Within HSE06 hybrid DFT, OsTl₄O₅ (space group No. 79) is found to have a calculated electronic band gap of 1.30 eV.
BaCu2O4 (space group Cmmm) was studied in HSE06 hybrid DFT, where its calculated electronic band gap equals 2.67 eV.
Within HSE06 hybrid DFT, silicon dicarbodiimide (Si(CN₂)₂) (space group No. 224) is found to have a calculated electronic band gap of 5.57 eV.
Cu₂Cs₂GeTe₄ (space group No. 72) (start: r²SCAN) was studied in GW (G0W0 from r2SCAN), where its calculated electronic band gap equals 1.09 eV.